Simulation summary

We ran PET-MAD-S 1.6+D3(BJ) (machine-learned potential) on ordered Hg₀.₂₅Zn₀.₇₅S (space group Pm) (external pressure of 1.5 GPa) and found that its volume is 20.3 Å³ per atom.